First-principles data

Formula & Case & Method & Remark & Result \\
\hline
gallium zinc oxide (amorphous, 2 Ga per 1 Zn) & O atom (bonded to 3 Zn; 2.89 Å from the defect) at an O vacancy holding one H (charge +1; as H on metal; the missing O was bonded to 2 Ga and 2 Zn; nearest metals Ga at 1.8 Å, Zn at 2.1 Å, Ga at 2.4 Å, Zn at 2.6 Å and Ga at 3.4 Å) & LAK on r2SCAN geometries & such values missed their lab check; a learned potential made the glass & C_Q(¹⁷O) 4.68 MHz \\
amorphous InGaZnO4 of low density (5.53 g/cm³) & O atom (of a hydroxyl; neighbours Ga at 1.90 Å (which has 4 O), Ga at 1.97 Å (6 O); H at 1.021 Å; 1.02 Å from the defect) at interstitial H (charge -1; as a hydroxyl; nearest metals Ga at 2.4 Å, Ga at 2.5 Å, Zn at 2.5 Å, Zn at 2.7 Å and In at 2.9 Å) & DFT-r2SCAN & such values missed their lab check; a learned potential made the glass; metals trap two of the electrons, and in HSE06 such forms are almost never as stable as charge +1; includes a lasting rearrangement of the glass & C_Q(¹⁷O) 7.08 MHz; η_Q 0.11 \\
non-crystalline In–Ga–Zn oxide with [In]:[Ga]:[Zn] = 3:1:1 & O atom (bonded to 3 In and 1 Ga; 2.54 Å from the defect) at an O vacancy holding one H (charge +1; as H on metal; the missing O was bonded to 3 In and 1 Ga; nearest metals Ga at 2.0 Å, In at 2.3 Å, In at 2.4 Å, In at 2.5 Å and In at 2.9 Å) & DFT-r2SCAN & such values missed their lab check; a learned potential made the glass & C_Q(¹⁷O) -1.73 MHz; η_Q 0.66 \\
non-crystalline In–Ga–Zn oxide with [In]:[Ga]:[Zn] = 4:2:3 & O atom (bonded to 3 In; 3.98 Å from the defect) at an O vacancy holding one H (charge +1; as H on metal; the missing O was bonded to 3 In; nearest metals In at 2.1 Å, In at 2.2 Å, In at 2.4 Å, In at 3.1 Å and In at 3.2 Å) & DFT-r2SCAN & such values missed their lab check; a learned potential made the glass & C_Q(¹⁷O) 4.52 MHz; η_Q 0.18 \\